Simulation summary

We ran MACE-MPA-0 (machine-learned potential) on Fe2Co4InSb (R-3m, #166) (+4.5% shear strain between [11-20] and [1-100]) and found that its energy relative to the unstrained cell is 6.916 meV/atom and its shear stress is 3.705 GPa.
We ran PET-MAD-S 1.6 (machine-learned potential) on ordered Hf0.5Ti0.5O2 (Pmn21, #31) (at 2 GPa) and found that its volume is 11.4 Å³ per atom.
When ordered Mg0.25Cd0.25Zn0.5S (P3m1, #156) (-3% uniaxial strain along [0001]) is calculated with GLLB-SC, the theoretical smallest direct gap is 3.049 eV.
When ZrNiSi2 (Pmn21, #31) (+0.75% biaxial strain in the (100) plane) is calculated with GGA-PBEsol, the volume is 14.2 Å³ per atom.
When Pb7SSe3Te3 (Cm) is calculated with r²SCAN, the volume is 31.5 Å³ per atom.
We ran PBE+U on Au2MnF6 (P42/mnm, #136) and found that its magnetic moment is 0.33 μB per atom.
When HfMn4Al8 (I4/mmm, #139) is calculated with MACE-MPA-0 (machine-learned potential) (remark: without LO-TO splitting), the highest zone-center phonon is 366 cm⁻¹.
We ran GGA-PBEsol on CoNi2Fe2 (R3m, #160) and found that its magnetic moment is 1.57 μB per atom.
We ran GGA-PBEsol on Li3Cd (Fm-3m, #225) and found that its lowest optical phonon at the zone centre (negative if imaginary) is 179.7 cm⁻¹.
We ran PET-OMat-S+D3(BJ) (machine-learned potential) on Sn4Ge2HfSiO16 (Fmmm) (+3.6% shear strain between [001] and [010]) and found that its energy relative to the unstrained cell is 2.272 meV/atom and its shear stress is 1.771 GPa.
When Hg11Ga4P4Cl16 (C2/m) (-1% uniaxial strain along [001]) is calculated with r²SCAN+D4 (remark: doubtful), the hole mass (harmonic mean over directions) is 7.688 m_e.
When Sr3HfTi2O9 (P4/mmm, #123) (+6.75% shear strain between [100] and [001]) is calculated with r²SCAN, the shear stress is 7.021 GPa.
We ran GFN1-xTB (tight binding) on a nanosheet of MoSSe (-2% biaxial strain in its plane) and found that its energy relative to the unstrained cell is 8.181 meV/atom and its mean in-plane stress, positive in tension is -2.142 N/m.
We ran GGA-PBE on K2SnBr6 (P4/mnc) (remark: doubtful) and found that its hole mass (harmonic mean over directions) is 1.397 m_e.
We ran GGA-PBEsol on titanium dioxide (TiO2) (P42/nmc, #137) and found that its lowest optical phonon at the zone centre (negative if imaginary) is -102.0 cm⁻¹, its mean electronic relative permittivity is 8.085, its long-wavelength refractive index (mean over directions) is 2.844 and its birefringence (extraordinary less ordinary index) is -0.447. Experimentally, TiO2 (phase not stated) has a refractive index of 2.9 (at 488 nm, 298 K). Experimentally, TiO2 (rutile, P42/mnm) has an electronic permittivity of 7.37 (weighted mean over directions) and a size of the birefringence of 0.287 (at 589 nm).
We ran GFN1-xTB (tight binding) on Al2InGa3As6 (P31m) (+1.6% biaxial strain in the (0001) plane) and found that its volume is 23.8 Å³ per atom.
We ran PET-OMat-S (machine-learned potential) on ordered In0.5Ga0.5P0.5Sb0.5 (P3m1, #156) (+2.4% biaxial strain in the (0001) plane) and found that its volume is 29.3 Å³ per atom.
When ordered Ga0.5In0.5CuO2 (C2/m, #12) is calculated with MACE-MPA-0 (machine-learned potential), the volume is 12.9 Å³ per atom.
We ran MACE-MPA-0 (machine-learned potential) on CuIn2SnO6 (P-6m2, #187) and found that its lowest optical phonon at the zone centre (negative if imaginary) is -32.35 cm⁻¹.
When CdPbSSe (P3m1) is calculated with MACE-MPA-0 (machine-learned potential), the volume is 32.7 Å³ per atom.
When Cu2TlSe2 (I4/mmm) is calculated with GGA-PBE, the volume is 22.0 Å³ per atom.
When Sc3GaN4 (C2/m) (on the lattice of Sc3InN4) is calculated with GGA-PBEsol, the mean distance to the nearest neighbour is 2.241 Å and the mean distance from the Ga site to its 6 nearest neighbours is 2.245 Å.
When ZrPtS2Se2 (C2/m, #12) is calculated with vdW-DF-C09, the theoretical band gap is 0.00 eV.
We ran vdW-DF on B82 Ni2In (remark: doubtful: it includes the strain energy of another functional's geometry) and found that its formation energy is 0.10 eV per atom.